Simulation summary

Calculations on a defect pair of aluminum-site scandium and a native nitrogen interstitial in w-aluminium nitride (charge +2, spin 1/2, about Cs symmetry, nucleus: N with 1 N at 1.18 Å, 1 Al at 1.93 Å and 1 Sc at 2.34 Å, part of the defect and with the most spin, mean of 2 alike) with r2SCAN on HSE06 geometries (remark: in a test radical the isotropic part was over 25% off the all-electron value) yield an isotropic ¹⁴N hyperfine coupling a of 22.7 MHz and an axial ¹⁴N hyperfine coupling b (A∥ = a + 2b) of 22.6 MHz. Calculations on C on B's site next to interstitial H in BN in F-43m (charge +1, spin 1/2, about C3v symmetry, nucleus: N with 4 B at 1.53 to 1.57 Å, 3.69 Å from the atom with the most spin, mean of 3 alike) with HSE06 yield an isotropic ¹⁴N hyperfine coupling a of 3.32 MHz, an axial ¹⁴N hyperfine coupling b (A∥ = a + 2b) of 0.48 MHz, a quadrupole coupling eQVzz/h of ¹⁴N of 0.14 MHz, a field-gradient asymmetry η of 0.55, a net spin on the atom (in its Voronoi cell) of 0.007 electrons and a net s spin on the atom (in its PAW sphere) of 0.001 electrons.